## the reaction CH3OH* → CH3O* + H* on Si-terminated PtSi(011) (axes b < a < c)
harmonic transition-state theory on optB88-vdW//rev-vdW-DF2 results
remark: the same calculation in rev-vdW-DF2 missed its lab check on barriers
log10 of the forward rate coefficient in s⁻¹ at 200 °C: 10.9
log10 of the forward rate coefficient in s⁻¹ at 300 °C: 11.2
log10 of the forward rate coefficient in s⁻¹ at 400 °C: 11.4
log10 of the site-normalized backward rate constant in s⁻¹ at unit coverages, 300 °C: -3.1
log10 of the reactive uptake coefficient per gas-surface collision at T = 300 °C: 0.0

## elementary step CH$_3$NH* → CH$_3$N* + H* at the Si/Ti-terminated (0001) surface of Ti$_5$Si$_3$
harmonic transition-state theory on RPBE//rev-vdW-DF2 results
remark: its magnetic state may differ from rev-vdW-DF2's; the program warned about an electronic state
log10 of the forward rate coefficient in s⁻¹ at 200 °C: 9.9
log10 of the forward rate coefficient in s⁻¹ at 300 °C: 10.5
log10 of the forward rate coefficient in s⁻¹ at 400 °C: 10.9

## the reaction NH2* → NH* + H* on Si-terminated hexagonal MoSi2(10-11)
harmonic transition-state theory on RPBE//rev-vdW-DF2 results
log10 of the forward rate coefficient in s⁻¹ at 200 °C: 0.1
log10 of the forward rate coefficient in s⁻¹ at 300 °C: 2.4
log10 of the forward rate coefficient in s⁻¹ at 400 °C: 4.1
log10 of the site-normalized backward rate constant in s⁻¹ at unit coverages, 300 °C: 3.4

## *NH$_2$NH → *NH$_2$N + *H over Ni(111)
harmonic transition-state theory on optB88-vdW//rev-vdW-DF2 results
remark: the same calculation in rev-vdW-DF2 missed its lab check on barriers
log10 of the forward rate coefficient in s⁻¹ at 200 °C: 3.3
log10 of the forward rate coefficient in s⁻¹ at 300 °C: 5.3
log10 of the forward rate coefficient in s⁻¹ at 400 °C: 6.7
log10 of the site-normalized backward rate constant in s⁻¹ at unit coverages, 300 °C: 1.6

## cleavage of hydrogen from surface-bound CH$_3$CHCHC, with CH$_2$CHCHC and H both staying adsorbed, on CoSi$_2$(111) terminated by silicon
harmonic transition-state theory on r2SCAN+rVV10//rev-vdW-DF2 results
remark: the same calculation in rev-vdW-DF2 missed its lab check on barriers
log10 of the forward rate coefficient in s⁻¹ at 200 °C: 1.4
log10 of the forward rate coefficient in s⁻¹ at 300 °C: 3.5
log10 of the forward rate coefficient in s⁻¹ at 400 °C: 5.0
log10 of the site-normalized backward rate constant in s⁻¹ at unit coverages, 300 °C: 4.4

## reaction Cu(acac)2* → Cu(acac)* + acac* on Al-terminated θ-CuAl2(001) precovered with 1.6 CH3CH(CH2)CH3 per nm², 1.83 nm² cell, acac: acetylacetonate
harmonic transition-state theory on r2SCAN+rVV10//rev-vdW-DF2 results
remark: the same calculation in rev-vdW-DF2 missed its lab check on clean surfaces' barriers; a bond is so stretched that an adsorbate may be little more than its pieces; the layer rearranges into a lower form than its reference; a pose with a barely broken bond is lower; an adsorbed state may be short-lived; it may split as it lands; the surface itself rearranges; counts from the reactant's rearranged layer; no saddle, as the path falls straight to the products; may be too fast, as any rise to the separated fragments isn't counted
log10 of the forward rate coefficient in s⁻¹ at 200 °C: 11.3
log10 of the forward rate coefficient in s⁻¹ at 300 °C: 11.5
log10 of the forward rate coefficient in s⁻¹ at 400 °C: 11.7

## elementary step HCHO* → HCO* + H* at the Al/Rh-terminated (110) surface of RhAl
harmonic transition-state theory on r2SCAN+rVV10//rev-vdW-DF2 results
remark: the same calculation in rev-vdW-DF2 missed its lab check on barriers
log10 of the forward rate coefficient in s⁻¹ at 200 °C: 9.8
log10 of the forward rate coefficient in s⁻¹ at 300 °C: 10.5
log10 of the forward rate coefficient in s⁻¹ at 400 °C: 10.9
log10 of the site-normalized backward rate constant in s⁻¹ at unit coverages, 300 °C: 6.5
log10 of the reactive uptake coefficient per gas-surface collision at T = 300 °C: 0.0

## N(CH$_3$)$_2$* + H$_2$O* → HN(CH$_3$)$_2$* + OH* on Mo(321)
harmonic transition-state theory on optB88-vdW//rev-vdW-DF2 results
remark: the same calculation in rev-vdW-DF2 missed its lab check on barriers
200 °C forward rate constant per site at unit coverages, log10(k/s⁻¹): 6.6
300 °C forward rate constant per site at unit coverages, log10(k/s⁻¹): 7.5
400 °C forward rate constant per site at unit coverages, log10(k/s⁻¹): 8.2
log10 of the site-normalized backward rate constant in s⁻¹ at unit coverages, 300 °C: 3.4

## SiIOCH(CH$_2$N(CH$_3$)$_2$)(CH$_3$)* → SiOCH(CH$_2$N(CH$_3$)$_2$)(CH$_3$)* + I* on the Si-terminated NiSi$_2$(111) surface
harmonic transition-state theory on RPBE//rev-vdW-DF2 results
remark: close to its periodic image, so may depend on the cell's size
log10 of the forward rate coefficient in s⁻¹ at 200 °C: 12.5
log10 of the forward rate coefficient in s⁻¹ at 300 °C: 12.5
log10 of the forward rate coefficient in s⁻¹ at 400 °C: 12.5
log10 of the site-normalized backward rate constant in s⁻¹ at unit coverages, 300 °C: 11.4

## reaction H2* → 2 H* on Si-terminated MnP-type RhSi(011) (axes b < a < c)
harmonic transition-state theory on rev-vdW-DF2 results
remark: this method missed its lab check on barriers; DFT didn't follow the whole path
log10 of the forward rate coefficient in s⁻¹ at 200 °C: 8.6
log10 of the forward rate coefficient in s⁻¹ at 300 °C: 8.8
log10 of the forward rate coefficient in s⁻¹ at 400 °C: 9.0
log10 of the site-normalized backward rate constant in s⁻¹ at unit coverages, 300 °C: 7.7
log10 of the reactive uptake coefficient per gas-surface collision at T = 300 °C: -2.9

## surface reaction Ru(CH$_2$CHCH$_2$)* + O* = Ru* + CH$_2$CHCH$_2$O* on the (0001) facet of Ru
harmonic transition-state theory on r2SCAN+rVV10//rev-vdW-DF2 results
remark: the same calculation in rev-vdW-DF2 missed its lab check on barriers; the saddle is only one stage's, and another may be higher; DFT didn't follow the whole path
200 °C forward rate constant per site at unit coverages, log10(k/s⁻¹): -11.6
300 °C forward rate constant per site at unit coverages, log10(k/s⁻¹): -7.4
400 °C forward rate constant per site at unit coverages, log10(k/s⁻¹): -4.5
log10 of the site-normalized backward rate constant in s⁻¹ at unit coverages, 300 °C: 2.0

## the reaction AlH3* → AlH2* + H* on Rh(111)
harmonic transition-state theory on optB88-vdW//rev-vdW-DF2 results
remark: the same calculation in rev-vdW-DF2 missed its lab check on barriers
log10 of the forward rate coefficient in s⁻¹ at 200 °C: 13.0
log10 of the forward rate coefficient in s⁻¹ at 300 °C: 13.0
log10 of the forward rate coefficient in s⁻¹ at 400 °C: 13.1
log10 of the reactive uptake coefficient per gas-surface collision at T = 300 °C: 0.0

## SiH$_2$Cl(ads) → SiH$_2$(ads) + Cl(ads) on Ni-terminated δ-Ni$_2$Si(100) (axes b < a < c)
harmonic transition-state theory on rev-vdW-DF2 results
remark: this method missed its lab check on barriers
log10 of the forward rate coefficient in s⁻¹ at 200 °C: 8.3
log10 of the forward rate coefficient in s⁻¹ at 300 °C: 9.1
log10 of the forward rate coefficient in s⁻¹ at 400 °C: 9.7
log10 of the site-normalized backward rate constant in s⁻¹ at unit coverages, 300 °C: 10.5

## reaction W((CH3)3CN)2(N(CH3)2)* → W((CH3)3CN)(N(CH3)2)* + (CH3)3CN* on Si-terminated tetragonal WSi2(112)
harmonic transition-state theory on RPBE//rev-vdW-DF2 results
log10 of the forward rate coefficient in s⁻¹ at 200 °C: 3.8
log10 of the forward rate coefficient in s⁻¹ at 300 °C: 5.5
log10 of the forward rate coefficient in s⁻¹ at 400 °C: 6.8
log10 of the site-normalized backward rate constant in s⁻¹ at unit coverages, 300 °C: -1.6

## the reaction Al(N(CH3)2)2Cl* → Al(N(CH3)2)Cl* + N(CH3)2* on Al/Co-terminated CoAl(110)
harmonic transition-state theory on r2SCAN+rVV10//rev-vdW-DF2 results
remark: the same calculation in rev-vdW-DF2 missed its lab check on barriers; the barrier may be far too high, as the path may not begin at the reactant's lowest pose; the slab's lower magnetic state isn't used
log10 of the forward rate coefficient in s⁻¹ at 200 °C: 9.6
log10 of the forward rate coefficient in s⁻¹ at 300 °C: 10.1
log10 of the forward rate coefficient in s⁻¹ at 400 °C: 10.4
log10 of the site-normalized backward rate constant in s⁻¹ at unit coverages, 300 °C: 8.0
log10 of the reactive uptake coefficient per gas-surface collision at T = 300 °C: 0.0

## elementary step Si$_2$H$_6$(ads) + Cl(ads) → SiH$_3$SiH$_2$(ads) + HCl(ads) on CsCl-type RuSi(110) with Ru/Si termination
harmonic transition-state theory on rev-vdW-DF2 results
remark: this method missed its lab check on barriers; an adsorbate has partly split
200 °C forward rate constant per site at unit coverages, log10(k/s⁻¹): 4.9
300 °C forward rate constant per site at unit coverages, log10(k/s⁻¹): 6.6
400 °C forward rate constant per site at unit coverages, log10(k/s⁻¹): 7.6